Calculated properties

## the transition state in the aqueous cleavage of the Sn-O bond of Sn(OH)3-OZn(OH)(H2O)2 (a cluster model of an oxide of In, Ga, Zn or Sn, such as IGZO or ITO) by acid hydrolysis with H3O⁺, 3 further explicit waters, etchant at 1 mol/L, hydrolysis; at this point: Sn-O breaks and H transfer
ωB97M-V/SMD//B3LYP-D4 results
Wiberg bond order (WBO) of the tin–oxygen bond to the leaving group: 0.19
IAO atomic charge at the Sn centre: 1.96 e
net atomic charge of the leaving O from IAO population analysis: -0.88 e

## the second transition state in the aqueous cleavage of the Sn-O bond of Sn(OH)3-OSn(OH)3 (a cluster model of SnO2) by H3PO4, 1 further explicit water, etchant at 1 mol/L, a path on which the metal first binds the new group; at this point: H transfer
ωB97M-V/SMD//B3LYP-D4 results
Wiberg bond order (WBO) of the tin–oxygen bond to the leaving group: 0.55
IAO atomic charge at the Sn centre: 2.00 e
net atomic charge of the leaving O from IAO population analysis: -0.92 e

## first transition state in the aqueous cleavage of the Sn-O bond of SnF3-OSi(OH)3 (a cluster model of a silicate of Sn) by H2O2 (keeping its O-O bond), 3 further explicit waters, etchant at 1 mol/L, a path on which the metal first binds the new group; at this point: Sn-O forms
ωB97M-V/SMD//B3LYP-D4 results
Wiberg bond order (WBO) of the tin–oxygen bond to the leaving group: 0.58
IAO atomic charge at the Sn centre: 2.08 e
net atomic charge of the leaving O from IAO population analysis: -1.03 e
Sn-O WBO (bond being formed): 0.15

## second transition state in the aqueous cleavage of the Sn-O bond of Sn(OH)3-OSn(OH)3 (a cluster model of SnO2) by HF2⁻ with NH4⁺, 3 further explicit waters, etchant at 1 mol/L, its parts already together, a path on which the metal first binds the new group; at this point: Sn-F forms
ωB97M-V/SMD//B3LYP-D4 results
Wiberg bond order (WBO) of the tin–oxygen bond to the leaving group: 0.48
IAO atomic charge at the Sn centre: 2.00 e
net atomic charge of the leaving O from IAO population analysis: -0.86 e
Sn-F WBO (bond being formed): 0.05

## intermediate 1 in the scission of the Sn-O bond of SnO2 (cluster model Sn(OH)3-OSn(OH)3) by the HF2⁻ anion in an aqueous medium, 6 further explicit waters, etchant at 1 mol/L, a path on which the metal first binds the new group; at this point: with the bond whole and a new group other than water on the metal
ωB97M-V/SMD//B3LYP-D4 results
Wiberg bond order (WBO) of the tin–oxygen bond to the leaving group: 0.42
IAO atomic charge at the Sn centre: 1.98 e
net atomic charge of the leaving O from IAO population analysis: -0.85 e
new-bond Sn–F Wiberg index: 0.42